DFT results

| crystal | space group | system | functional | remark | result |
|---|---|---|---|---|---|
| bare NiAl(110) | - | N atom (in N2; bonded to N) of reacted N2O (split into N2 (on Ni) and O (on Al and Ni)), coverage 1.08 per nm² | PBEsol ΔSCF on r2SCAN+rVV10 geometries | not checked against measurements; other products may be lower | core-level N 1s binding-energy shift (relative to N bonded to N and O in gaseous N2O, after adding the adsorbate-free surface's work function) -8.31 eV |
| Si-terminated C54 TiSi2(111) slab with S substituted at one Si site 4.4 Å below the surface | - | indexed with a < b < c | BEEF-vdW on rescaled rev-vdW-DF2 geometries | the same calculation in rev-vdW-DF2 missed its lab check on pure metals; the clean surface is partly reconstructed | E_sub (S from H2S(g) − H2(g), Si to Si(s)) 0.26 eV |
| polar orthorhombic (Pca21) HfO2 with Mo on 6.25% of the cation sites and compensating vacancies on 3.12% of the cation sites | - | stress-free, one quasi-random Hf29Mo2O64 cell, uniform polarization reversal through the tetragonal structure | r2SCAN+rVV10 | the tetragonal structure is distorted | V/N_cation at the transition state 33.48 Å^3; calculated energy gap (at the transition state) 2.12 eV |
| the aqueous cleavage of the In-P bond of InCl2(H2O)-PH2 (a cluster model of InP) by HF | - | 3 further explicit waters, etchant at 1 mol/L, an alternative to the lowest path found, a path on which the metal first binds the new group | ωB97M-V/C-PCM//B3LYP-D4 | this method missed its lab check; rough, as a constrained structure stands in for a saddle; the metal has fewer neighbors than in many solids, so may react far more easily than its film; the metal may hold too few waters; ωB97M-V's barriers on metals are below measured ones | effective activation Gibbs energy at 25 °C (maximum rise above the lowest preceding minimum, reactants included) 70.5 kJ mol⁻¹ |
| isolated system of one neutral chlorine atom and one neutral rubidium atom | - | energetically most favorable electronic state identified | scalar-relativistic r2SCAN | - | E(HOMO) at a distance of 0.5 Å -4.69 eV; E(HOMO) at a distance of 0.6 Å -3.94 eV; E(HOMO) at a distance of 0.7 Å -4.29 eV; E(HOMO) at a distance of 0.8 Å -4.07 eV; E(HOMO) at a distance of 0.9 Å -2.69 eV; E(HOMO) at a distance of 1 Å -1.82 eV |
| atomic H adsorbed on Ru(0001) precovered with 1.3 dmpd per nm² | - | 1.59 nm² cell, dmpd: 2,4-dimethylpentadienyl | rev-vdW-DF2 | this method missed its lab check on clean surfaces | reaction energy of formation from gaseous H2 -0.57 eV |
| Al7BN8 | #8 | Zr_Al, ordered alloy, Wyckoff position 4b, coordinated by 4 N at an average distance of 1.90 Å | DD-RSH-CAM | less sure for a partly filled d or f shell; the carriers may be the host's own; a charge may not be stable; this method missed its lab check | transition level (-1/-3) above E_v 5.61 eV; transition level (-1/-3) below E_c 0.31 eV |
| zinc-blende GaSb | F-43m | C on Sb's site, charge -1, no free-carrier scattering, 1e20 defects/cm³ | r2SCAN + T-matrix and Boltzmann transport | this method missed its lab check on dopants that give free carriers; the defect's scattering is probably a little low | lattice thermal conductivity reduction at 300 K 40 %; excess thermal resistivity at 300 K 19 m K/kW |